{"formula": "tetragonal MgMnNi2Sb2", "sg": "I-42d, no. 122", "xc": "r2SCAN", "theoretical band gap [eV]": 0.00}
{"formula": "tetragonal NaMn2AsTe", "sg": "P4mm, no. 99", "xc": "r2SCAN", "volume [Å³/atom]": 26.7}